DFT results

monoclinic magnesium cadmium zinc oxide MgCdZn2O4 (Pm) | MACE-MPA-0 (machine-learned potential) | bulk modulus K: 98 GPa